HfAl2O5 in the amorphous state, one Kr atom, guest stationary in the most stable position of one cell, its centre 0.64 Å from the nearest atom of the empty glass, nearest guest–host pair Kr–Al at 2.62 Å / r2SCAN+rVV10 (remark: a learned potential made the glass; bonds of the glass change) / Bader charge on Kr: 0.00 e / max. atomic displ. (host atoms): 2.81 Å / E_strain (glass): 0.67 eV / strain energy not recovered on removing the gas: 0.14 eV